DFT results

Formula & Space group & Case & Theory & Ionisation energy [eV] \\
\hline
Ca3W2N6 & - & thin (101)-oriented layer, thickness ≈ 8 Å, indices referred to the ordered cell, P substituted for the outermost N & DFT-HSE06 & 5.50 \\
tetragonal Li2AcBS4 & I-42m, #121 & (100) face, t_film = 9.5 Å & DFT-HSE06 & 6.62 \\